Computed values

crystal & symmetry & case & functional & result \\
\hline
SnGe3S8 & P1 & - & r²SCAN & density 3.273 g/cm³; mean distance to the nearest neighbour 2.235 Å; lattice constant a 6.045 Å; lattice constant b 6.162 Å; lattice constant c 8.077 Å; mean distance from Sn to its 4 nearest neighbours 2.417 Å \\
MnFe₂Al & Fm-3m & using the MnFe₂Ga cell parameters & DFT-LDA & lowest optical phonon at the zone centre (negative if imaginary) 238.8 cm⁻¹ \\
infinite-layer CaCuO₂ & - & uniaxial strain ε = -2% along [100] & SevenNet-0 (machine-learned potential) & energy relative to the unstrained cell 2.978 meV/atom; uniaxial stress, positive in tension -4.047 GPa \\
LaNb₂Ru₃ & P4/mmm & +1.6% biaxial strain parallel to (100) & r²SCAN & density of states within about 0.2 eV of the Fermi level 0.622 states/eV per atom; energy relative to the unstrained cell 9.634 meV/atom; mean in-plane stress, positive in tension 5.208 GPa \\